Calculated properties

AlAsGa$_{2}$Sb$_{2}$(010) slab (Imm2, No. 44), 8.5 Å thick film by HSE06 hybrid DFT → valence band maximum below the vacuum level 5.08 eV
Al$_{2}$Cl$_{3}$Ga$_{2}$P$_{3}$, (100) film, thickness t ≈ 10 Å (ordered-cell indices) by DFT (PBEsol) → valence band maximum below the vacuum level 5.51 eV
berndtite (S$_{2}$Sn) (P$\bar{3}$m1, No. 164), sheet, thickness of 4 layers by HSE06 hybrid DFT → valence band maximum below the vacuum level 7.23 eV [measured: S2Sn (P-3m1): ionisation energy = 6.44 eV (single crystal, 300 K, slight surface contamination, possible band bending, XPS)]
SeSn$_{2}$Te (P2$_{1}$/m, No. 11), sheet, 1 monolayer by rev-vdW-DF2 → valence band maximum below the vacuum level 4.38 eV
columbite O$_{2}$Ti(100) slab, 6.8 Å thick film by DFT (PBE) → valence band maximum below the vacuum level 7.78 eV [measured: O2Ti (phase not stated): ionisation energy = 7.3 eV]
B$_{2}$O$_{3}$ (R$\bar{3}$c, No. 167), sheet, 1 monolayer by rev-vdW-DF2 → valence band maximum below the vacuum level 7.28 eV
YAgSe2 (P3m1), (11-20) surface, 8.3 Å film by HSE06@PBE → valence band maximum below the vacuum level 5.77 eV
C$_{2}$GePb$_{3}$(11$\bar{2}$0) slab (P3m1, No. 156), 8.0 Å thick film by DFT-LDA → valence band maximum below the vacuum level 4.49 eV
GaO$_{3}$Sc(11$\bar{2}$0) slab (R3c, No. 161), 7.7 Å thick film by DFT (PBEsol) → valence band maximum below the vacuum level 6.73 eV
diaspore (HAlO2) (Pnma), (010) surface, 7.1 Å film by PBE+D3 → valence band maximum below the vacuum level 6.50 eV
O$_{4}$TiZr(100) slab (Pmma, No. 51), 5.8 Å thick film by LDA+U → valence band maximum below the vacuum level 6.59 eV
O$_{2}$Zr, (010) film, ~8 Å thick by HSE06@PBE → valence band maximum below the vacuum level 4.91 eV